First-principles data

ErPtSn (P-62m); GGA-PBE; density ρ 12.33 g/cc; energy above the lowest-energy combination of other phases -123 meV atom⁻¹; D(E_F) 0.33 per eV per atom
KCoFe3O7 (P3); r2SCAN+U; enthalpy of formation -1.54 eV/atom
Sr3Pr4O9 (R3); HSE (remark: 4f levels left out); calculated lowest direct bandgap 4.74 eV
MnTiCl5 (C2/m); r2SCAN+U; max. atomic moment 4.47 Bohr magnetons; saturation magnetisation μ_0M_s 0.00 T; E(lowest non-FM order) − E(FM) -3 meV per magnetic atom